## a-InGaZnO<sub>4</sub> cooled at a rate of 270 × 10¹² K/s, O atom (bonded to 3 In and 1 Zn; 2.73 Å from the defect) at interstitial H (charge -1; as H on metal; nearest metals In at 1.8 Å, In at 1.9 Å, In at 2.6 Å, Zn at 3.2 Å and In at 3.6 Å)
HSE06 on r2SCAN geometries results
remark: such values missed their lab check; a learned potential made the glass; usually not the lowest form at this charge
C_Q(¹⁷O): -2.95 MHz